Computed values

When the protolytic elimination of HCl from IrCl3 + CH3OH to form Ir(CH3O)Cl2 in the gas phase is calculated with ωB97X-D3(BJ), the Ir-Cl distance (reacting bond in the first reactant) is 2.18 Å, the Ir-Cl Mayer bond order (reacting bond in the first reactant) is 1.14, the Hirshfeld charge on the Ir in the first reactant is 0.28 e, the H-O distance (reacting bond in the second reactant) is 0.96 Å and the H-O Mayer bond order (reacting bond in the second reactant) is 0.98. When a silylation intermediate (IrCl3 + SiH4 → Ir(SiH3)Cl2 + HCl, gas phase) (triplet, whose only reacting bonds are the old Ir-Cl and the new Ir-Si) is calculated with ωB97X-D3(BJ), the Ir-Cl distance (bond that the reaction breaks) is 2.24 Å, the Ir-Cl Mayer bond order (bond that the reaction breaks) is 0.99, the H-Si distance (bond that the reaction breaks) is 2.08 Å, the H-Si Mayer bond order (bond that the reaction breaks) is 0.18, the Ir-Si distance (bond that the reaction forms) is 2.38 Å and the Ir-Si Mayer bond order (bond that the reaction forms) is 0.83. When the transition state for the gas-phase abstraction reaction IrCl3 + SiH3 → IrCl2 + SiH3Cl (quartet path) is calculated with ωB97X-D3(BJ), the Ir-Cl distance (breaking bond) is 2.42 Å, the Ir-Cl Mayer bond order (breaking bond) is 0.50, the Si-Cl distance (forming bond) is 2.31 Å and the Si-Cl Mayer bond order (forming bond) is 0.71. We ran ωB97X-D3(BJ) on the reactant complex of the gas-phase protolysis IrCl3 + CH3OH → Ir(CH3O)Cl2 + HCl (triplet) and found that its Ir-Cl distance (bond that the reaction breaks) is 2.26 Å, its Ir-Cl Mayer bond order (bond that the reaction breaks) is 0.90, its H-O distance (bond that the reaction breaks) is 0.97 Å, its H-O Mayer bond order (bond that the reaction breaks) is 0.92, its Ir-O distance (bond that the reaction forms) is 2.07 Å and its Ir-O Mayer bond order (bond that the reaction forms) is 0.42.